First-principles data

Crystal; Case; Functional; Remark; Result
ligand substitution [Pb(NH2OH)(H2O)5]²⁺ + NH2OH ⇄ [Pb(NH2OH)2(H2O)3]²⁺ + 2 H2O in aqueous medium; ligand, in any protonation state: hydroxylamine; DLPNO-CCSD(T)/CBS//B3LYP-D4 plus ωB97M-V/SMD solvation with no outer waters; "the same calculation in ωB97M-V/SMD missed its lab check; the method's mean absolute error on like measurements is 9.5 log units"; log stability constant (log₁₀ K) at 25 °C 3.5
gas-phase reaction BiH2(OEt) → BiH2(OH) + C2H4; -; ωB97M-V//PBE0-D3(BJ); not checked against measurements; "reaction enthalpy ΔHr at T = 298 K 61.7 kJ/mol; reaction Gibbs energy, ΔrG, at T = 298 K and p = 1 bar 15 kJ/mol; reaction Gibbs energy, ΔrG, at T = 500 K and p = 1 bar -18 kJ/mol; reaction Gibbs energy, ΔrG, at T = 700 K and p = 1 bar -51 kJ/mol"
reaction cyclo[CH(Si)CHCHCHCH]* → (Cp)* + Si* on Si-terminated hexagonal MoSi2(10-11); -; optB88-vdW//rev-vdW-DF2; not checked against measurements; energy change of the surface reaction, each species adsorbed on its own 0.61 eV
the gas-phase dissociative ionization e⁻ + AlMe2Br → AlMe2⁺ + Br + 2 e⁻; -; ωB97M-V//ωB97X-D3(BJ); not checked against measurements; thermochemical threshold Eth(0 K) 10.59 eV